Calculated properties

gas-phase protolysis MoHCp(CO)3 + HCl → MoHCl(CO)3 + CpH by ωB97X-D3(BJ) → Mo–C bond distance (reacting bond, first reactant) 2.31 Å, Mo–C Mayer bond order in the first reactant (reacting bond) 1.96, q_Hirshfeld(Mo) in the first reactant 0.30 e, bond distance d(H–Cl) (reactant 2, reacting bond) 1.28 Å, Mayer bond order of the second reactant's reacting hydrogen–chlorine bond 0.99
amorphous indium gallium oxide with an atomic In:Ga ratio of 2:1, In atom (neighbours O at 2.24, 2.24, 2.26, 2.28, 2.31 and 2.36 Å; H at 1.91 Å; nearest metal Ga at 3.33 Å; 1.91 Å from the defect) at an O vacancy holding one H (charge +1; as H on metal; the missing O was bonded to 4 In; nearest metals In at 2.0 Å, In at 2.3 Å, In at 2.4 Å, In at 2.5 Å and In at 3.3 Å) by HSE06 on r2SCAN geometries (remark: such values missed their lab check, which had only other elements; a learned potential made the glass; includes a lasting rearrangement of the glass; the sign means little, as η is near 1) → QCC C_Q for In-115 -129 MHz, η (EFG) 0.91